Simulation summary

compound & case & theory & remark & thermochemical threshold energy at 0 K [eV] \\
\hline
the gas-phase ion-pair formation e⁻ + InH3(CO) → InH2(CO)⁺ + H⁻ + e⁻ & - & CCSD(T)//ωB97X-D3(BJ) & not checked against measurements & 8.68 \\
the gas-phase dissociative electron attachment e⁻ + YMe3 → YMe2⁻ + CH3 & - & r2SCAN-D4//ωB97X-D3(BJ) & not checked against measurements & 1.85 \\
gas-phase dissociative electron attachment e⁻ + TeH(SMe) → Te(SMe)⁻ + H & - & ωB97M-V//ωB97X-D3(BJ) & not checked against measurements & 0.61 \\
the gas-phase dissociative electron attachment e⁻ + RhCp(CNMe) → RhCp⁻ + CNMe & CNMe: methyl isocyanide & B2GP-PLYP-D3(BJ)//ωB97X-D3(BJ) & not checked against measurements; a ground state's spin is unsure & 1.40 \\
dissociation of an isolated CF3CH2CHF2 molecule into CF3CH2CHF and F⁻ upon capture of a free electron & parent molecule: 1,1,1,3,3-pentafluoropropane & PBE0-D3(BJ)//ωB97X-D3(BJ) & not checked against measurements & 1.72 \\
gas-phase dissociative electron attachment e⁻ + SiMe4 → SiMe3 + CH3⁻ & - & B2GP-PLYP-D3(BJ)//ωB97X-D3(BJ) & not checked against measurements & 3.90 \\
electron-induced fragmentation of a free B(CF3) molecule into a singly charged boron cation, neutral CF3 and 2 outgoing electrons & - & PBE0-D3(BJ)//ωB97X-D3(BJ) & not checked against measurements & 11.83 \\
dissociation of an isolated AlClBr molecule into AlCl and Br⁻ upon capture of a free electron & - & ωB97M-V//ωB97X-D3(BJ) & not checked against measurements & -1.13 \\
gas-phase dissociative ionization e⁻ + SMe → H2CS + H⁺ + 2 e⁻ & parent molecule: methanethiyl radical & ωB97M-V//ωB97X-D3(BJ) & not checked against measurements & 15.68 \\
electron-impact ion-pair formation from gas-phase IrH2F2 giving IrH2F⁺ and F⁻ & - & CCSD(T)//ωB97X-D3(BJ) & not checked against measurements & 10.30 \\
dissociative ionization of gaseous TaCl5(AsH3) by electron impact to give TaCl5 + AsH3⁺ + 2 e⁻ & - & ωB97M-V//ωB97X-D3(BJ) & not checked against measurements & 10.19 \\
gas-phase ion-pair formation e⁻ + iPr-amd → (CH3)2CHNC(CH3)N⁻ + iPr⁺ + e⁻ & parent molecule: the neutral radical of the N,N'-diisopropylacetamidinato ligand & PBE0-D3(BJ)//ωB97X-D3(BJ) & not checked against measurements & 8.62 \\
dissociative ionization of gas-phase RuCl2Br by electron impact to give RuCl2⁺ + Br + 2e⁻ & - & PBE0-D3(BJ)//ωB97X-D3(BJ) & not checked against measurements & 11.64 \\
gas-phase dissociative ionization e⁻ + HfMe(NMe2) → HfMe⁺ + NMe2 + 2 e⁻ & - & r2SCAN-D4//ωB97X-D3(BJ) & not checked against measurements; the spin-orbit correction may lower a closed shell slightly too much & 10.20 \\
the gas-phase dissociative ionization e⁻ + SiF2(OiPr) → SiF(OiPr) + F⁺ + 2 e⁻ & - & B2GP-PLYP-D3(BJ)//ωB97X-D3(BJ) & not checked against measurements & 21.87 \\
the gas-phase dissociative electron attachment e⁻ + YEtCl2 → YEtCl + Cl⁻ & - & PBE0-D3(BJ)//ωB97X-D3(BJ) & not checked against measurements & 1.92 \\